DFT results

zinc-blende hafnium carbide by PET-MAD-S 1.6+D3(BJ) (machine-learned potential) -> cell volume per atom 15.7 Å3/atom